* gaseous Zn(OH)(Me-amd), name: (N,N'-dimethylacetamidinato)(hydroxo)zinc: binary-encounter-Bethe (BEB) theory on G0W0 levels//ωB97X-D3(BJ) (remark: not checked against measurements) total electron-impact ionization cross section at 10 eV 0.321 Å², total electron-impact ionization cross section at 12 eV 1.06 Å², total electron-impact ionization cross section at 15 eV 2.74 Å², total electron-impact ionization cross section at 20 eV 6.59 Å², total electron-impact ionization cross section at 30 eV 12.4 Å², total electron-impact ionization cross section at 50 eV 17.8 Å²
* Si0.5Ge0.5(100)-(2×1), with one H on each dimer atom, etch step (*Ge)(*Si)GeF2 + HF(g) → (*Ge)GeF3 + *SiH (HF breaking the Ge-Si back bond; once the site has reacted with 1 HF), at the Ge that starts bonded to F at 1.75, F at 1.77, Si at 2.39 and Ge at 2.43 Å, whose 2.39 Å bond breaks, 1.22 nm² cell: transition-state theory on rev-vdW-DF2//r2SCAN+rVV10 (remark: r2SCAN+rVV10 missed its lab check on barriers; one random arrangement of the alloy) log10 of the rate of crossing the barrier in s⁻¹ (from the gas at 1 Torr, per free site, 25 °C) -19.8, log10 of the rate of crossing the barrier in s⁻¹ (from the gas at 1 Torr, per free site, 250 °C) -10.0, log10 of the rate of crossing the barrier in s⁻¹ (from the gas at 1 Torr, per free site, 600 °C) -4.7, log10 of the rate constant of crossing the barrier in s⁻¹ (from the adsorbed state, 25 °C) -16.1, log10 of the rate constant of crossing the barrier in s⁻¹ (from the adsorbed state, 250 °C) -3.9, log10 of the rate constant of crossing the barrier in s⁻¹ (from the adsorbed state, 600 °C) 2.6
* reaction MoH2Cp2* → MoH2(Cp)* + (Cp)* on Mo(110): harmonic transition-state theory on r2SCAN+rVV10//rev-vdW-DF2 (remark: the same calculation in rev-vdW-DF2 missed its lab check on barriers; it probably has a faster way to split) log10 of the backward rate constant in s⁻¹ (300 °C, per site at unit coverages) 7.2, log10 of the reaction probability per collision from the gas (300 °C) 0.0
* reconstructed clean m-HfO2(001) surface, subsequently with S substituted for O at 8.5 nm⁻², recoil ejection of Hf from the surface, kick along the outward normal to the Hf atom, which has 2 Hf-O and 4 Hf-S bonds to the surface and lies 1.38 Å below the highest atom, 1.06 nm² cell at 0 K, one trajectory after a recoil of 14.1 eV, the departing fragment being the kicked atoms with any ligands that hung on them, less any that have broken away: r2SCAN molecular dynamics (remark: may be off, as the trajectory didn't conserve energy well) force pulling the departing fragment back (at 14.71 fs) 6.12 eV/Å, force pulling the departing fragment back (at 27.79 fs) 4.31 eV/Å, force pulling the departing fragment back (at 45.26 fs) 2.01 eV/Å, force pulling the departing fragment back (at 63.25 fs) 2.21 eV/Å, force pulling the departing fragment back (at 81.25 fs) 2.46 eV/Å, force pulling the departing fragment back (at 102.25 fs) 0.63 eV/Å
* adsorbate-free β-Ga2O3(010), Al atom (in C2H6Al; bonded to 2 C, and to 2 O of the surface) of reacted AlMe3 (split into C2H6Al (on Ga and O) and CH3 (on Ga)), θ = 0.73 nm⁻²: r2SCAN+rVV10 (remark: the surface is metastable, as it has a lower form; other products may be lower) shortest bond length Al-C 1.93 Å, longest bond length Al-C 2.13 Å, shortest bond length Al-O (to the surface) 1.76 Å, longest bond length Al-O (to the surface) 1.81 Å, height above the adsorbate-free surface's top heavy atom 1.2 Å
* neutral Ta atom interacting with a neutral Pb atom in vacuum, lowest-energy electronic solution found: scalar-relativistic r2SCAN energy of the next electron configuration found above the lowest (0.45 Å apart) 0.48 eV, energy of the next electron configuration found above the lowest (0.5 Å apart) 0.38 eV, energy of the next electron configuration found above the lowest (0.6 Å apart) 0.22 eV, energy of the next electron configuration found above the lowest (0.7 Å apart) 0.10 eV, energy of the next electron configuration found above the lowest (0.8 Å apart) 0.17 eV, energy of the next electron configuration found above the lowest (0.9 Å apart) 0.30 eV
* InAlP2 (P-4m2) containing 1.4×10²¹ Be atoms/cm³ in place of 12.5% of the In atoms, ordered alloy, periodically repeated neutral dopants, lattice constants fixed at the undoped r2SCAN values, no SOC: HSE06 on r2SCAN geometries (remark: this method missed its lab check) optical effective mass of the holes 0.651 m_e, unscreened plasma energy 1.70 eV
* hexagonal tungsten monocarbide (WC) [P-6m2], vacancy-mediated migration of Rh, C-site species + V_C pair, chemical-potential range cut off by elemental precipitation or spontaneous vacancies, stability against other compounds not imposed: PBEsol on r2SCAN geometries (remark: the same calculation in r2SCAN missed its lab check; an upper bound; diffusion in real samples may be far faster) activation energy of diffusion with equilibrium vacancies (W-rich) 4.67 eV, activation energy of diffusion with equilibrium vacancies (C-rich) 5.16 eV
* alpha-trisilicon tetranitride, point defect Y_Si, Wyckoff 6c, CN = 4 (N), d_avg = 1.74 Å: DD-RSH-CAM distance from the Y atom to its nearest neighbour, N (charge -5) 2.11 Å, displacement of the Y atom from the lattice site (charge -5) 0.52 Å
* h-boron nitride, point defect V_B, total spin moment of 1 μB in the 0 charge state and 2 μB in the -1 charge state: DD-r2SCAN (remark: may be a broken-symmetry spin state; such values missed their lab check) relaxation energy (charge 0, from the geometry of charge -1) 0.49 eV, Huang Rhys factor (charge 0, from the geometry of charge -1) 5.8, effective phonon energy (charge 0, along the 0/-1 configuration coordinate) 71 meV, relaxation energy (charge -1, from the geometry of charge 0) 0.48 eV, Huang Rhys factor (charge -1, from the geometry of charge 0) 5.9, effective phonon energy (charge -1, along the 0/-1 configuration coordinate) 70 meV
* amorphous InGaZnO_x (In/Ga/Zn molar ratio 3/2/1), O atom (bonded to 2 In, 1 Ga and 1 Zn; 3.57 Å from the defect) at an O vacancy with two H 2.1 and 4.1 Å away (charge +2; as one H on metal and a hydroxyl; the missing O was bonded to 1 In and 2 Ga; the metals nearest to the vacant site are Ga at 2.4 Å, In at 2.5 Å, Ga at 2.6 Å, In at 3.2 Å and In at 3.3 Å): LAK on r2SCAN geometries (remark: such values missed their lab check; a learned potential made the glass) quadrupole coupling C_Q of ¹⁷O 1.28 MHz
* a-In-Ga-O (cation ratio In:Ga = 3:1), Ga atom (bonded to 4 O at 1.81 to 1.86 Å) (the 3rd highest in coupling of 3 such), no defects, quench #7: r2SCAN with semicore states (remark: such values missed their lab check; a learned potential made the glass) quadrupole coupling C_Q of ⁷¹Ga -12.9 MHz
* amorphous InGaZnO_x (In/Ga/Zn molar ratio 4/2/3), random O atom, pristine: r2SCAN with half a core hole (remark: such values missed their lab check; a learned potential made the glass) onset of the O K-edge absorption (where the cross-section reaches 0.25 Mb, with 1 eV broadening, calibrated to ZnO's measured peak, mean over 48 sites) 531.82 eV, onset of the O K-edge absorption (where the cross-section reaches 0.25 Mb, with 1 eV broadening, calibrated to ZnO's measured peak, lowest of 48 sites) 530.92 eV, onset of the O K-edge absorption (where the cross-section reaches 0.25 Mb, with 1 eV broadening, calibrated to ZnO's measured peak, highest of 48 sites) 533.00 eV, scatter (1σ) of the onset of the O K-edge absorption (over 48 sites) 0.56 eV, onset of the O K-edge absorption (where the cross-section reaches 0.25 Mb, with 1 eV broadening, calibrated to ZnO's measured peak, mean over the 4 sites where it's bonded to 2 In and 1 Ga) 531.69 eV
* molecule of O2 occupying an interstice in an amorphous oxide of In and Zn in the atomic ratio 1:2, at a site beside a void where it rests at charge 0 as a triplet O2 molecule, with O bonded to Zn at 2.44 Å, and O bonded to Zn at 2.21 Å, Zn at 2.38 Å, Fermi level at the conduction band minimum, against O2 gas: DD-PBE0 (remark: a learned potential made the glass; not checked against measurements, and a related check on crystals missed; without dispersion; one site in one model) formation energy (charge -1) 0.21 eV, formation energy (charge -2) -0.07 eV
* trigonal ditantalum carbide (Ta2C) [P-3m1], vacancy-mediated migration of Cr, substitutional on the Ta site, paired with V_Ta: RPBE on r2SCAN geometries (remark: the same calculation in r2SCAN missed its lab check) activation energy of diffusion at a fixed vacancy concentration 2.77 eV
* amorphous InGaZnO_x (In/Ga/Zn molar ratio 2/1/2), In atom (neighbours O at 2.04, 2.07, 2.12, 2.28 and 2.45 Å; nearest metal In at 3.19 Å; 2.77 Å from the defect) at interstitial H (charge +1; as a hydroxyl; nearest metals Zn at 2.5 Å, Zn at 2.6 Å, In at 2.8 Å, In at 2.8 Å and In at 3.2 Å): r2SCAN (remark: such values missed their lab check, which had only other elements; a learned potential made the glass; includes a lasting rearrangement of the glass) quadrupole coupling C_Q of ¹¹⁵In -378 MHz, field-gradient asymmetry η 0.66